delafossite CuInO2 (R-3m), Zr substituting for In, 1 in 7 by HSE06 => calculated widest gap near the Fermi level 1.568 eV, calculated gap between filled and empty levels 0.000 eV
Sc4As3S (Cmmm), In substituting for Sc (next to 4 As and 2 S), 1 in 16 by r2SCAN => substitution energy 3.87 eV
Ba2LuWO6 (Fm-3m), Y_Lu, 1 in 4 by r2SCAN => density of states within about 0.4 eV of the Fermi level 0.317 states/eV per atom
ordered Cd0.125Hg0.875S0.5Se0.5 (Pm), S_Se[0] (site 1 of 4), 32-atom cell, from the pure elements by LDA (remark: doubtful: it includes the strain energy of another functional's geometry) => formation energy -0.03 eV
Ba4AsBr5 (Immm) by vdW-DF3-opt1 => calculated band gap 1.43 eV
Cu2STe (I-42d) by PET-OMAD-S (machine-learned potential) => formation energy -0.10 eV/atom
V2CuAl (P4/mmm) by vdW-DF2 => density of states within about 0.4 eV of the Fermi level 0.866 states/eV per atom
Hf2Br5I (Amm2) by rVV10 => density of states within about 0.4 eV of the Fermi level 0.494 states/eV per atom
TaNbMoMn (F-43m) by LDA => density of states within about 0.4 eV of the Fermi level 0.697 states/eV per atom
Sn5GeSe12 (C2) by r2SCAN => electron effective mass 0.25 m_e
MnSi2 (I4/mmm) by PBEsol (remark: without LO-TO splitting) => highest zone-center phonon 502 cm-1
BaTlSb (P63mc), (10-10) surface plane, 4.2 Å film by PBEsol => calculated smallest direct gap 0.633 eV